When an aluminum substitutional on boron (Al_B) in zinc-blende boron nitride (site fraction 1/27) is calculated with DFT-HSE06, the calculated widest gap near the Fermi level is 5.602 eV and the calculated gap between filled and empty levels is 5.602 eV. Experimentally, undoped BN (zincblende, F-43m) has a band gap of 6.4 eV (300 K, indirect).